DFT results

Crystal, Case, Method, Remark, Result
otherwise clean GaN(10-10), "reaction H* + H* → H2(g) (recombinative desorption) at two top atoms that face each other across a trough (Ga-H and N-H), 1.32 nm² cell", HSE06-D3(BJ)//r2SCAN+rVV10, not checked against measurements, "reaction energy (to the separated products) 1.52 eV; reaction energy (to the adsorbed products, before desorption) 1.34 eV; desorption energy of the gaseous product 0.19 eV"
splitting of surface-bound SiBr2I into surface-bound SiBrI and one bromine adatom on the molybdenum/silicon-terminated (110) face of tetragonal MoSi2, -, r2SCAN+rVV10//rev-vdW-DF2, not checked against measurements, reaction energy (each species adsorbed separately) -0.26 eV
clean Rh(111), "reaction OMe* → H2C=O* + H* (ligand's decomposition on a metal; following MeOH → OMe* + H), 0.99 nm² cell", RPBE//r2SCAN+rVV10, not checked against measurements; its electronic state is in doubt; r2SCAN+rVV10's magnetism here may be an artefact, reaction energy 0.04 eV
unpassivated TiN(111) terminated by Ti, "etch step NF3(g) → 3 F (each on 3 Ti) + N (on 3 Ti) (NF3 breaking its N-F bond), 0.93 nm² cell", rev-vdW-DF2//r2SCAN+rVV10, not checked against measurements; its electronic state is in doubt; r2SCAN+rVV10's magnetism here may be an artefact, reaction energy (from the separated reactants to the product) -16.32 eV
the reaction AlH(acac)* → AlH* + acac* on Al/Cu-terminated η2-CuAl(001) (axes b < c < a), acac: acetylacetonate, rev-vdW-DF2, this method puts whole depositions too far uphill, reaction energy (each species adsorbed separately) 0.89 eV
the reaction Ta(CH3)3(NH)Cl2* → Ta(CH3)2(NH)Cl2* + CH3* on N-terminated ε-TaN(10-11), -, optB88-vdW//rev-vdW-DF2, this method puts whole depositions too far uphill, reaction energy (each species adsorbed separately) -1.78 eV
decomposition of *Al(CH3)3 to *Al(CH3)2 and *CH3 over Al-terminated θ-CuAl2(001) already covered by 6.8 I adatoms per nm², 1.46 nm² cell, r2SCAN+rVV10//rev-vdW-DF2, this method puts whole depositions too far uphill; the surface itself rearranges, reaction energy (each species adsorbed separately) -0.26 eV
"slab of Si0.5Ge0.5(100) with OH and H bonded to the Si and Ge atoms of each dimer, respectively, on alternating sides of the row", "etch step (*GeH)(*Si)2Si(OH) + HF(g) + H2O(g) → (*GeH)(*Si)SiF(OH) + *SiH + H2O(g) (HF breaking the Si-Si back bond, with H2O as the proton's relay), at the Si that starts bonded to O at 1.66, Si at 2.35, Si at 2.36 and Ge at 2.47 Å, whose 2.35 Å bond breaks, 1.22 nm² cell", RPBE//r2SCAN+rVV10, not checked against measurements; one random arrangement of the alloy; other bonds change too, "reaction energy (from the separated reactants to the separated products) -0.19 eV; reaction energy (from the separated reactants to the adsorbed products, before desorption) -0.17 eV"
amorphous SiO2 with 4.1 × 10¹⁴ F atoms/cm², "etch step (*O)2SiF2 + H(g) → (*O)SiF2• + *OH (H• breaking the Si-O back bond, from the O side), at a site with one Si that starts bonded to F at 1.56, F at 1.58, O at 1.60 and O at 1.61 Å, whose 1.61 Å bond breaks, 1.45 nm² cell", RPBE//r2SCAN+rVV10, "not checked against measurements; one patch of a glass that a learned potential made; one site of one small amorphous model; other bonds change too; the surface is metastable, as it has a lower form", reaction energy (from the separated reactants to the product) 0.46 eV
amorphous phase of Hf2Si2O5N2, "reaction Si-N + HCl → Si-Cl + H-N of one molecule with one Si-N bond, at one 1.7 Å bond picked as typical, with the attacked Si bonded to 2 O and 2 N, and the leaving N to 3 Si at angles of 122° and 123° to the bond", rev-vdW-DF2 on r2SCAN+rVV10 geometries, the same calculation in r2SCAN+rVV10 missed its lab check on reaction energies; a learned potential made the glass; other bonds change too; the search is unsure in glasses with a metal; the molecule splits at another bond first, "reaction energy (from the free gas and the empty glass, negative if favourable) 2.74 eV"
amorphous phase of InGaZnO4, "reaction Zn-O + NH3 → Zn-NH2 + H-O of one molecule with one Zn-O bond, mean over 3 typical bonds", r2SCAN+rVV10, this method missed its lab check on reaction energies; a learned potential made the glass; the search is unsure in glasses with a metal; at some sites the attacked bond doesn't fully break, "reaction energy (from the free gas and the empty glass, negative if favourable) 1.38 eV"
surface reaction CH2CHCH2_ads → CH2CCH2_ads + H_ads on single-crystal Pt(111), -, rev-vdW-DF2, not checked against measurements, reaction energy (each species adsorbed separately) 0.20 eV